{"compound": "Co3IrRu2", "space_group": "Amm2", "system": "Ag_{Ru} (site 1 of 2), site fraction 1/12", "method": "r2SCAN", "substitution energy E_sub [eV]": 1.11}
{"compound": "Pd6LaTe2", "space_group": "I4mm", "method": "PBEsol", "E_form [eV/atom]": -0.52}
{"compound": "B2 PdAl", "space_group": "Pm-3m", "system": "Ge substituting for Pd, 1 in 16", "method": "r²SCAN+D3(BJ)-ATM+SOC", "average DOS within approximately ±0.4 eV of the Fermi level [states/eV per atom]": 0.281}
{"compound": "GaAsS3Se", "space_group": "P1", "system": "neutral Se_{S} (site 3 of 3), supercell of 36 atoms", "method": "r2SCAN", "average outward movement of the atoms coordinating the defect site [Å]": 0.045, "greatest distance moved by any host atom [Å]": 0.076}
{"compound": "CdBeSe2", "space_group": "Pmc2_1", "system": "Br_{Se} (site 1 of 2), site fraction 1/16", "method": "PET-OMAD-S (machine-learned potential)", "remark": "doubtful: this method may have relaxed the cell to another structure than the given one", "substitution energy E_sub [eV]": 0.32}
{"compound": "NiCo2Rb2S4 (110) surface", "space_group": "Fmmm", "system": "film thickness 7.3 Å", "method": "HSE06", "remark": "doubtful: it includes the strain energy of another functional's geometry", "γ_surf [J/m²]": 0.70}
{"compound": "CdSn3S4", "space_group": "Pm-3m", "method": "LAK", "average DOS within approximately ±0.4 eV of the Fermi level [states/eV per atom]": 0.111}
{"compound": "IrCoRh2Mn2Si2", "space_group": "P-4m2", "method": "PBEsol+DMFT", "calculated VBM–CBM gap [eV]": 0.00}
{"compound": "ordered Sr4CdInSn1.5Si0.5", "space_group": "Fmm2", "method": "PBEsol", "E_form [eV/atom]": -0.51}
{"compound": "NbTa2Se3", "space_group": "R32", "method": "SevenNet-l3i5 (machine-learned potential)", "highest Γ-point phonon frequency of the simulation cell [cm-1]": 170.6}
{"compound": "ordered ZrIBr0.75Cl0.25", "space_group": "P1", "method": "LDA", "mean atomic volume [Å³ per atom]": 26.9}
{"compound": "ordered Cd0.6Hg0.4Se0.2Te0.8", "space_group": "Imm2", "method": "vdW-DF3-opt2", "calculated VBM–CBM gap [eV]": 0.00}
{"compound": "CaIr2GaSi", "space_group": "P4/nmm", "system": "(100) surface, 8.2 Å film", "method": "HSE06", "electron work function [eV]": 4.12}
{"compound": "AgCuSc2O4", "space_group": "C2/m", "method": "PBEsol", "energy of mixing ΔE_mix (reference states: ScCuO2 and ScAgO2, both in space group P63/mmc) [meV/atom]": 13.19, "hole eff. mass (directional harmonic avg.) [mₑ]": 1.292}
{"compound": "SnGe5SeTe5", "space_group": "P1", "system": "Cu_{Sn}, site fraction 1/4", "method": "PBEsol", "remark": "doubtful", "substitution energy E_sub [eV]": 0.86}
{"compound": "AuNi4Sc", "space_group": "F-43m", "method": "PBEsol+SOC", "average DOS within approximately ±0.4 eV of the Fermi level [states/eV per atom]": 1.160}
{"compound": "Mg2YBiO6", "space_group": "R3", "system": "neutral Y vacancy, 40-atom cell", "method": "LDA", "calculated maximum gap around the Fermi energy [eV]": 1.055, "calculated E_gap (HOMO-LUMO) [eV]": 0.088}
{"compound": "CoTa4P", "space_group": "I422", "method": "r2SCAN", "average DOS within approximately ±0.4 eV of the Fermi level [states/eV per atom]": 0.564}
{"compound": "MoLuRa2O6", "space_group": "Fm-3m", "system": "neutral Vac_{Lu}, supercell of 40 atoms", "method": "PBEsol", "average DOS within approximately ±0.4 eV of the Fermi level [states/eV per atom]": 0.141}
{"compound": "CdHfTiO5", "space_group": "Cmc21", "method": "HSE06+BSE", "binding energy of the first direct exciton [eV]": 0.884, "first bright exciton energy E_X [eV]": 3.888, "threshold energy for strong absorption (10 per micrometer) [eV]": 3.886, "R at 589 nm [%]": 14.35, "n at 589 nm": 2.220}
{"compound": "güggenite (Cu2MgO3)", "system": "C_{O} (5-fold site), 16.7% C doping", "method": "optB86b-vdW", "average DOS within approximately ±0.4 eV of the Fermi level [states/eV per atom]": 0.351}
{"compound": "Cr2W", "space_group": "Fd-3m", "system": "neutral Cr_{W}, supercell of 24 atoms, under chromium-rich conditions", "method": "MACE-MPA-0 (machine-learned potential)", "defect formation energy [eV]": 0.76}
{"compound": "MoNi9Al2", "space_group": "P4/mmm", "system": "Fe substituting for Ni (site 3 of 4), 1 in 36", "method": "r²SCAN+rVV10", "average DOS within approximately ±0.4 eV of the Fermi level [states/eV per atom]": 0.638, "spin polarization P close to the Fermi level [%]": -10.06, "net spin magnetisation per cell [μB]": 3.457, "largest single-site spin moment (m_max) [μB]": 2.921}
{"compound": "ordered Cd0.75Hg0.25Te", "space_group": "P-4m2", "system": "Se_{Te} (next to 2 Cd and 2 Hg), 12.5% Se doping", "method": "vdW-DF-cx", "calculated maximum gap around the Fermi energy [eV]": 0.273, "calculated E_gap (HOMO-LUMO) [eV]": 0.273, "observed": "Cd0.75Hg0.25Te (alloy, F-43m): optical gap = 1.15 eV (film, electrodeposited as x = 0.72, annealed at 300 C with Hg loss, optical absorption)"}
{"compound": "ordered Ga0.6Al0.4P0.8Sb0.2", "space_group": "Imm2", "method": "HISS", "calculated VBM–CBM gap [eV]": 1.71}
{"compound": "Al7P5As2", "space_group": "R3m", "system": "neutral Al_{i}, supercell of 56 atoms", "method": "LAK", "remark": "doubtful: the moment doesn't fit the electron count, so bands are partly filled on this k-mesh", "net spin magnetisation per cell [μB]": 0.778, "largest single-site spin moment (m_max) [μB]": 0.061}
{"compound": "Nb2TaTi3GeSi2", "space_group": "Amm2", "method": "r2SCAN", "E_form [eV/atom]": -0.67}
{"compound": "InNaGe", "space_group": "F-43m", "system": "Mg_{Na}, site fraction 1/8", "method": "PBEsol", "remark": "doubtful", "substitution energy E_sub [eV]": 0.17}
{"compound": "Zr6HfSc", "space_group": "P-6m2", "method": "PBEsol", "average DOS within approximately ±0.4 eV of the Fermi level [states/eV per atom]": 0.979}
{"compound": "Sn2ZrHf2Se10", "space_group": "P-3m1", "system": "P_{Se} (site 5 of 5), site fraction 1/30", "method": "r²SCAN+rVV10", "calculated E_gap (HOMO-LUMO) [eV]": 0.000}
{"compound": "Zn2RhBa (11-20) surface", "space_group": "R3m", "system": "film thickness 4.4 Å", "method": "PBEsol", "average DOS within approximately ±0.2 eV of the Fermi level [states/eV per atom]": 0.393}
{"compound": "MgCs2BrCl3", "space_group": "Immm", "method": "MACE-MPA-0+D3(BJ) (machine-learned potential)", "polycrystalline transverse sound velocity [km s⁻¹]": 1.613, "θ_D^el [K]": 167.5}